formula & space group & method & modulus of rigidity (G) [GPa] & E [GPa] & lab value \\
\hline
double perovskite Ba$_{2}$CaTeO$_{6}$ & - & DFT (r2SCAN) & 72 & 179 & - \\
monoclinic ZrO$_{2}$ & P2$_{1}$/m & DFT (r2SCAN) & 74 & 193 & ZrO2 (baddeleyite, P21/c): shear modulus = 97 GPa; ZrO2 (phase not stated): Young's modulus = 190 GPa (298 K) \\
NbPt7B & P4/mcc & DFT (LDA) & 39 & 110 & - \\
rhombohedral Y$_{2}$RuIr$_{3}$ & R-3m & DFT (r2SCAN) & 76 & 204 & - \\
triclinic LiTi$_{7}$V$_{7}$O$_{24}$(SO$_{4}$) & P1 & r2SCAN+U & 43 & 114 & - \\
trigonal Na$_{2}$Sc$_{6}$S$_{9}$ & P-31m & DFT (r2SCAN) & 36 & 88 & - \\
monoclinic Rb$_{2}$VSe$_{3}$ & C2/m & DFT (r2SCAN) & 6 & 15 & - \\
triclinic BaPt$_{8}$HgSi$_{8}$ & P1 & DFT (r2SCAN) & 55 & 146 & - \\
cubic HfMo & Pm-3m & DFT (r2SCAN) & 31 & 87 & - \\
orthorhombic MgCuGa$_{2}$ & Cmcm & DFT (r2SCAN) & 46 & 116 & - \\
Ni2GaGeSi2 & R3m & DFT (r2SCAN) & 62 & 162 & - \\
tetragonal ReSiB & I4mm & DFT (r2SCAN) & 206 & 498 & - \\
Re4RuC3 & P-6m2 & DFT (r2SCAN) & 222 & 562 & - \\
monoclinic TbLuBr$_{3}$ & C2/m & r2SCAN+rVV10 & 18 & 45 & - \\
YPd3S4 & Pm-3n & DFT (r2SCAN) & 28 & 78 & - \\
Si31C33 & P-43m & DFT (r2SCAN) & 206 & 475 & - \\
Ti2Si2SeS & P4mm & DFT (r2SCAN) & 75 & 184 & - \\
Sc3V15C13 & P2/m & DFT (r2SCAN) & 132 & 328 & - \\
trigonal GaZrTaO$_{6}$ & P321 & DFT (r2SCAN) & 97 & 254 & - \\
rhombohedral YCu$_{31}$O$_{48}$ & R3 & r2SCAN+U & 80 & 208 & - \\
MAX-phase Mo$_{2}$GaC & - & DFT (r2SCAN) & 103 & 263 & - \\
cubic WCo$_{6}$Al & Fm-3m & DFT (r2SCAN) & 86 & 227 & - \\
Co3Ni4Ga5 & Pmm2 & DFT (r2SCAN) & 57 & 154 & - \\
orthorhombic RhSiTe & Pbca & r2SCAN+rVV10 & 86 & 212 & - \\